Simulation summary

YIn4N5 (space group I4/m), +1.5% isotropic strain within the (001) plane | DFT-r2SCAN | strain normal to the (001) plane: -1.274 %
MoSTe (space group P-3m1), -0.8% biaxial strain in the (0001) plane | PBE+D3(BJ) | strain normal to the (0001) plane: 0.308 %
VZr (space group Pm-3m) | CHGNet 0.3.0 (machine-learned potential) (remark: not the ground state) | bulk modulus: 141 GPa
dicesium trisulfide (space group Cmc2_1) | DFT-PBEsol | energy of formation: -0.88 eV/atom